Simulation summary

With r2SCAN+D3(BJ), we obtain for a nanosheet of rhombohedral HfTeHI [R3m] (1 ML) a height between the outermost atoms of 3.992 Å and a lattice constant a of 3.748 Å.

Calculations on a thin (10$\bar{1}$0)-oriented layer of BaSr$_{2}$Au$_{6}$ (approximately 7 Å in thickness, {11-20}-oriented in the parent hexagonal frame, copper in place of the outermost gold) with DFT (r2SCAN) yield a work function of 3.14 eV.

Calculations on the (110) face of tetragonal RhCu$_{2}$Al$_{3}$ [P4/mmm] (film thickness 10.7 Å) with DFT (PBEsol) yield a density of states within about 0.2 eV of the Fermi level of 0.355 states/eV per atom.

With DFT (r2SCAN), we obtain for monoclinic Ag$_{7}$HgAl$_{4}$ [C2/m] (long dopant–dopant distance) (remark: doubtful: the k-mesh, or the interpolation on it, may be too coarse) a lattice constant b of 11.69 Å.

Calculations on Nb substituting for Zr in Zr2TiSe6 [P-3m1] (1 in 8) with r2SCAN+D3(BJ)-ATM (remark: doubtful: a missing or small moment may come from starting with too little spin, or none) yield a calculated gap between filled and empty levels of 0.000 eV.

Calculations on the (11$\bar{2}$0) face of rhombohedral AgMnSe$_{2}$ [R3m] (film thickness 5.5 Å) with DFT (PBEsol) (remark: not the ground state) yield a mean distance to the nearest neighbour of 2.465 Å, a distance between the film's outermost nuclei of 3.933 Å and a shortest distance between two atoms of 2.423 Å.

With DFT (r2SCAN), we obtain for the point defect V$_{\mathrm{Ba}}$[0] in orthorhombic BaLaCuS$_{2}$Se [Cmcm] (simulation box of 36 atoms) (remark: doubtful: the moment doesn't fit the electron count, so bands are partly filled on this k-mesh) a calculated widest gap near the Fermi level of 1.770 eV and a calculated gap between filled and empty levels of 0.000 eV.

With hybrid DFT (HSE06), we obtain for tetragonal Li$_{2}$RaGeSe$_{4}$ [I$\bar{4}$2m] a calculated band gap of 2.45 eV.

With hybrid DFT (HSE06), we obtain for the point defect Zn$_{\mathrm{Ag}}$ (3-fold site) in monoclinic Ca$_{2}$RuAg$_{3}$O$_{6}$ [C2/m] (1/9 substitution) (remark: not the ground state) a net spin moment of the cell of 8 μB and a largest spin moment on one atom of 2.171 μB.

Calculations on the point defect v$_{\mathrm{V}}$[0] (site 2 of 2) in tetragonal ordered Ta$_{1.5}$Nb$_{0.5}$VC$_{3}$ [P4mm] (simulation box of 48 atoms) with hybrid DFT (HSE06) yield a density of states within about 0.4 eV of the Fermi level of 0.292 states/eV per atom.

Calculations on the (11$\bar{2}$0) face of trigonal MgSnCoF$_{6}$ [P312] (film thickness 10.6 Å) with HISS yield a largest spin moment on one atom of 2.735 μB.

Calculations on a sheet of WO2Cl2 with TASK yield a calculated widest gap near the Fermi level of 2.861 eV and a calculated gap between filled and empty levels of 2.861 eV.

Calculations on the point defect V$_{\mathrm{Te}}$[0] in orthorhombic La$_{5}$Si$_{2}$Te [Fmmm] (simulation box of 32 atoms) with HISS+SOC yield a density of states within about 0.4 eV of the Fermi level of 0.852 states/eV per atom.

Calculations on Nb2RuIr9 [P4/mmm] with DFT (r2SCAN) yield a lattice constant a of 3.874 Å and a lattice constant c of 11.66 Å.

With hybrid DFT (HSE06), we obtain for Bi substituting for Si (site 1 of 4) in WMoSi4C6 [P3m1] (1 in 16) (remark: doubtful: it includes the strain energy of another functional's geometry) a substitution energy of 4.95 eV.

Calculations on the (010) face of orthorhombic LiCN [Pnma] (film thickness 9.1 Å) with hybrid DFT (HSE06) yield a calculated smallest direct gap of 7.526 eV.